Task: estimate the DFT-r2SCAN result for the (101) surface of Mn3Ni4Ge (space group P4/mmm).
Answer: γ_surf 1.85 J/m²

Q: What does DFT-r2SCAN give for a (1 1 1)-oriented Ir₅Fe surface (space group Cmmm)?
A: The γ_surf is 2.78 J/m².

Task: estimate the DFT-r2SCAN result for the (100) surface of Fr2CsScF6 (space group Fm-3m).
Answer: γ_surf 0.31 J/m²

Task: estimate the r²SCAN+rVV10 result for a (0 0 1)-oriented TlCd₅O₇H₆F₅ surface (space group Pm) (remark: may be polar).
Answer: γ_surf 0.76 J/m²

Q: What does DFT-PBEsol give for the (100) surface of PdIn (space group P213)?
A: The γ_surf is 1.06 J/m².

Q: What does DFT-r2SCAN give for a (1 1 0)-oriented Heusler MnRh₂Si surface?
A: The γ_surf is 1.70 J/m².

Q: What does DFT-r2SCAN give for a (0 1 0)-oriented K₃SiTe₃ surface (space group C2/m) (remark: may be polar)?
A: The γ_surf is 0.41 J/m².

Q: What does DFT-r2SCAN give for the (100) surface of CsFeMoO5 (space group Pna21)?
A: The γ_surf is 0.31 J/m².

Task: estimate the DFT-r2SCAN result for a (1 1 0)-oriented PdNb₃ surface (space group Pm3̄n).
Answer: γ_surf 2.59 J/m²

Task: estimate the DFT-r2SCAN result for a (0 0 1)-oriented BaB₃C₂N surface (space group C2).
Answer: γ_surf 0.87 J/m²

Task: estimate the DFT-r2SCAN result for a (213̄1)-oriented IrFe₃O₆ surface (space group R3̄) (remark: may be polar).
Answer: γ_surf 1.27 J/m²

Q: What does r²SCAN+U give for a (1 1 0)-oriented MoFeF₆ surface (space group P4₁22)?
A: The γ_surf is 0.41 J/m².

Q: What does DFT-r2SCAN give for a (1 2̄ 0)-oriented Bi₂Ba₆O₁₁ surface (space group P1)?
A: The γ_surf is 0.80 J/m².

Task: estimate the DFT-r2SCAN result for a (3 0 1̄)-oriented Ni₄NaO₈ surface (space group C2/m).
Answer: γ_surf 0.88 J/m²

Task: estimate the DFT-r2SCAN result for a (0 0 1)-oriented L10 PtCr surface.
Answer: γ_surf 2.45 J/m²

Q: What does DFT-r2SCAN give for a (011̄1)-oriented TiCoN₂ surface (space group P3m1)?
A: The γ_surf is 1.16 J/m².

Q: What does r²SCAN+rVV10 give for a (101̄3)-oriented Ca₅P₃ surface (space group P6₃/mcm)?
A: The γ_surf is 0.87 J/m².

Task: estimate the DFT-r2SCAN result for a (1 1 1)-oriented PbCl2-type SrF₂ surface.
Answer: γ_surf 0.67 J/m²
In experiments on SrF2 (Fm-3m), the surface energy is 0.43 J/m² (single crystal, (111) face, cleavage).

Q: What does DFT-r2SCAN give for a (0 4 1)-oriented Ni₄ScP₂ surface (space group Cmmm) (spin polarization neglected)?
A: The γ_surf is 1.53 J/m².

Q: What does DFT-r2SCAN give for the (111) surface of CsNa3S10 (space group P21/c) (remark: perhaps lowered by a distortion)?
A: The γ_surf is 0.20 J/m².

Q: What does DFT-r2SCAN give for a (1 0 1)-oriented AuLi₈ surface (space group I4/mmm)?
A: The γ_surf is 0.52 J/m².

Task: estimate the DFT-r2SCAN result for a (0 1 1)-oriented RuTi₂Sr₂N₅ surface (space group Immm).
Answer: γ_surf 1.33 J/m²

Task: estimate the DFT-PBEsol result for a (1 1 2)-oriented FeV surface (space group I4/mcm) (remark: perhaps lowered by a distortion).
Answer: γ_surf 2.58 J/m²

Task: estimate the DFT-r2SCAN result for the (110) surface of Mn7Ir (space group Fm-3m).
Answer: γ_surf 1.94 J/m²